CoAc2LuO6 [R-3]
functional: r²SCAN+U
crystallographic density Dx: 9.87 g/cm3

BaCuSn2 [Cmcm]
functional: r²SCAN+rVV10
magnetic moment per atom: 0.0 μ_B/atom

Sn2MgSrO6 [C2/m]
functional: hybrid DFT (HSE06)
calculated energy band gap: 4.6 eV

Ta6PtSn [Pm-3]
functional: DFT (r2SCAN)
crystallographic density Dx: 16.25 g/cm3
decomposition energy (negative if stable): 52 meV atom⁻¹
cohesive energy: 7.30 eV per atom
electronic DOS g(EF): 1.26 per eV per atom

CoUC2 [Amm2], nonmagnetic calculation
functional: DFT (r2SCAN)
V/N: 12 Å^3/atom

Li3LaBi2 [P-3m1]
functional: DFT (r2SCAN)
magnetic moment per atom: 0.0 μ_B/atom

PaP3 [P63/mmc]
functional: DFT (r2SCAN)
enthalpy of formation: -0.8 eV per atom

SrLaNbO4 [I4mm]
functional: r²SCAN+rVV10
maximum magnetic moment on an individual atom: 0.53 μB
magnetization: 0.00 T
magnitude of the spin polarisation P at the Fermi energy: 0.0 %
min(E_non-FM) − EFM: -19 meV per magnetic atom